Simulation summary

| compound | space group | functional | volume [Å³ per atom] |
|---|---|---|---|
| delafossite AuAlO2 | #166 | PBEsol+U+D3 | 11.0 |